Calculated properties

formula  space group  theory  result
Sn2Bi2STe4  R3m  rVV10  lowest optical phonon frequency at Γ (imaginary shown as negative) 22.15 cm⁻¹
NiSc  Cmcm  r2SCAN  mean density of states in a window of roughly ±0.2 eV centred on EF 0.716 states/eV per atom; mean Fermi speed 3.454 10⁵ m/s; polycrystalline shear modulus in the Voigt-Reuss-Hill approximation 30.92 GPa; VRH Young's modulus 84.21 GPa; Poisson's ratio from the Hill-averaged bulk and shear moduli 0.362; polycrystalline longitudinal sound velocity 5.203 km s⁻¹
CBiO3  R-3m  HSE06+D3  lattice parameter a 5.048 Å; unit-cell parameter c 18.82 Å; ρ_calc 6.452 g/cm³; average distance from each atom to its closest neighbor 1.530 Å; average distance d_avg from Bi to the 6 nearest atoms 2.531 Å
Y2CS  R3m  PBEsol  C33 244.3 GPa; C44 54.72 GPa; Poisson's ratio from the Hill-averaged bulk and shear moduli 0.252; polycrystalline longitudinal sound velocity 6.321 km s⁻¹; polycrystalline transverse sound velocity 3.641 km s⁻¹; Debye temperature from elastic wave velocities 455.1 K
In5P2As2Sb  Imm2  r2SCAN  lattice parameter a 4.329 Å; cell length b 21.67 Å; unit-cell parameter c 6.089 Å; ρ_calc 5.276 g/cm³; average distance from each atom to its closest neighbor 2.610 Å
TiCu2Pd  P4/mmm  HISS  V/N 14 Å³/atom
W4Cu  I4/mmm  r2SCAN  mean density of states in a window of roughly ±0.2 eV centred on EF 0.810 states/eV per atom; directionally averaged bare plasma frequency 3.652 eV; in-plane Drude plasma frequency 3.544 eV; Drude ħω_p (c-axis component) 3.858 eV; ⟨ρλ⟩ (orientational average) 12.71 10⁻¹⁶ Ω m²; in-plane ρ0 × λ (⊥ c) 11.81 10⁻¹⁶ Ω m²
NaAcPb2S4  I4/mmm  PBEsol  V/N 26 Å³/atom